DFT results

At the PBEsol level, a neutral P interstitial in In5GaP4As2 in P1 (24-atom cell, from the pure elements) shows an E_f of 2.6 eV.
At the LDA level, a CrPTi(10-10) slab in P-62m (t_film = 11.0 Å) (remark: doubtful) shows a workfunction of 4.1 eV.
According to PBEsol, a BIn2Sb3(100) slab in Imm2 (t_film = 8.4 Å) has a calculated electronic band gap of 0.2 eV.
According to PBE, the neutral cadmium vacancy in BiBrCdO2 in P21/m (30-atom host supercell, chemical potentials taken from the elemental phases) (remark: doubtful: it includes the strain energy of another functional's geometry) has an E_f of 4.5 eV.
According to PBE, Hf2MgO6Zn in R3 has an enthalpy of formation of -3.0 eV/atom.
At the LDA level, iron on the vanadium site in MoS4V in P-6m2 (substitution level 1/4) shows a mean density of states in a window of roughly ±0.4 eV centred on EF of 0.160 states/eV per atom, a total spin moment ms of the cell of 0.000 μ_B and a maximum atom-resolved spin moment of 0.000 μ_B.
At the PBEsol level, chlorine on the oxygen site in MgO2Zn in R-3m (biaxially strained by +2.4% in the (0001) plane ({111} in cubic notation), substituted fraction 1/14) shows a substitution energy E_sub of 4.6 eV.
At the r2SCAN level, the neutral hafnium vacancy in a sheet of Hf2S6Sn (27 atoms/cell) (remark: doubtful) shows an E_vac − E_VBM of 6.7 eV.
According to PBE, an AlAsGaSb(11-20) slab in P3m1 (t_film = 4.2 Å) has a nearest-neighbor distance averaged over all atoms of 2.489 Å, a z_max − z_min of the slab's atomic positions of 2.918 Å and a smallest interatomic separation of 2.439 Å.
At the PBE+D3(BJ) level, a sheet of VSnS4 in P2/m (3 layers) shows a workfunction of 6.0 eV.
According to LDA, a neutral magnesium-on-tin antisite defect (site 1 of 3) in MgO2Sn in Pm (24 atoms/cell) has a calculated maximum bandgap in the neighbourhood of the Fermi energy of 1.260 eV and a calculated energy separation between the highest filled and lowest empty states of 1.260 eV.
According to PBE, manganese on the zinc site in CdTe2Zn in P3m1 (+2% equibiaxial strain parallel to (0001), Mn doping level 25%) has a lattice constant a of 4.601 Å, a c-axis length of 7.341 Å, a mean distance between the dopant and its 4 nearest neighbours of 2.772 Å and a relative change in volume per atom of 0.115 %.
At the LDA level, Hf2NiPt5Si8 in Pm (remark: doubtful: it includes the strain energy of another functional's geometry) shows an enthalpy of formation of -0.5 eV/atom.
According to rev-vdW-DF2, a two-dimensional crystal of S3SeW2 in Pm (1 monolayer) has a cleavage energy Ecl of 0.4 J m-2.
According to PBE, the (010) surface of TiGeSi in Imm2 (3.5 Å film) has a nearest-neighbor distance averaged over all atoms of 2.571 Å, a z_max − z_min of the slab's atomic positions of 2.338 Å and a smallest interatomic separation of 2.551 Å.
At the PBE level, Cl6CsRbSn in F-43m shows a ΘD (elastic) of 127.8 K.
According to PBE+D3, the (110) surface of Ag3Br2I in I4/mmm (5.8 Å film) (remark: doubtful: it includes the strain energy of another functional's geometry) has a surface energy σ of 0.3 J m-2.
According to LDA, Ge4Si in C2/m has an enthalpy of formation of 0.0 eV/atom.
At the MACE-MPA-0 (machine-learned potential) level, BaH3NO6Sr in P-6 shows a ΘD (elastic) of 336.5 K.
According to PBE, a 2H-GeSi(10-10) slab (16.9 Å layer with hydrogen surface passivation) (remark: doubtful: it includes the strain energy of another functional's geometry) has a surface formation energy with respect to the bulk and H2 molecules of 0.248 J m-2.
At the PBEsol level, a CsCl-type BeNi(110) slab (t_film = 7.3 Å) shows a mean density of states in a window of roughly ±0.2 eV centred on EF of 0.480 states/eV per atom.
According to LAK, a B20 GeRu(001) slab in P213 (t_film = 9.7 Å) (remark: doubtful: it includes the strain energy of another functional's geometry) has a surface energy σ of 1.5 J m-2.
At the LDA level, an Ag2CdMg(110) slab in Fm-3m (t_film = 4.7 Å) shows a workfunction of 4.0 eV.
According to SevenNet-l3i5 (machine-learned potential), a CoMo2Ni(110) slab in Pmmm (t_film = 6.5 Å) has a surface energy σ of 2.0 J m-2.
At the r2SCAN level, the (010) surface of HfO2 in Pca21 (5.0 Å film) shows a nearest-neighbor distance averaged over all atoms of 1.988 Å, a z_max − z_min of the slab's atomic positions of 4.151 Å and a smallest interatomic separation of 1.945 Å.
According to PBE+D3(BJ), BiSe4V in P2/m (remark: doubtful: the cell's symmetry or starting geometry may have kept it from a lower structure) has a nearest-neighbor distance averaged over all atoms of 2.555 Å.
At the PBE level, Al3Co in Pm-3m (remark: doubtful: it includes the strain energy of another functional's geometry) shows a mixing enthalpy (reference states: Al and Co, both in space group Fm-3m) of -218.9 meV per atom.
According to HSEsol, Al4GeO8 in C2/m has a calculated maximum bandgap in the neighbourhood of the Fermi energy of 5.765 eV and a calculated energy separation between the highest filled and lowest empty states of 5.765 eV.
At the r²SCAN+rVV10 level, a neutral germanium-on-selenium antisite defect in orthorhombic GeSe (supercell of 32 atoms, under selenium-rich conditions) shows an E_f of 2.7 eV.
At the PBEsol level, Al4CuIr in R-3m shows a mean density of states in a window of roughly ±0.4 eV centred on EF of 0.366 states/eV per atom.
At the PBEsol level, the neutral ruthenium vacancy in CsCl-type AlRu (32 atoms/cell) shows a mean density of states in a window of roughly ±0.4 eV centred on EF of 0.719 states/eV per atom.
According to r2SCAN, aluminum on the molybdenum site in MoO2S2W in P-6m2 (-1% biaxial strain in the (0001) plane (indexed on the ordered cell), 1 in 4) (remark: doubtful) has a mean density of states in a window of roughly ±0.4 eV centred on EF of 0.265 states/eV per atom.